Calculated properties

## tetragonal MnFeNi6 [P4/mmm]
SCAN results
remark: doubtful: it includes the strain energy of another functional's geometry
formation energy per atom: -0.20 eV per atom

## Suzuki-type Na6MnCl8
PET-OMat-S (machine-learned potential) results
formation energy per atom: -1.83 eV per atom

## wurtzite lithium bromide [P63mc]
PBE+D3(BJ) results
formation energy per atom: -1.76 eV per atom
expt.: LiBr (Fm-3m): formation enthalpy = -87.1 kcal/mol (298 K, relative to gaseous bromine)

## monoclinic Sc4O3S3 [P2/m]
PBEsol results
formation energy per atom: -2.50 eV per atom

## monoclinic In4Ga4P5As3 [Cm], ordered, space group Cm, 58% unlike pairs
LDA results
remark: doubtful: it includes the strain energy of another functional's geometry
formation energy per atom: -0.25 eV per atom

## orthorhombic Fe2Co3Ag3 [Pmmm]
MACE-MPA-0 (machine-learned potential) results
formation energy per atom: 0.38 eV per atom

## monoclinic Ag3Pd3Sn2 [Pm]
PBEsol results
formation energy per atom: -0.29 eV per atom

## double perovskite Ba2ScNbO6 [Fm-3m]
PBEsol results
formation energy per atom: -3.22 eV per atom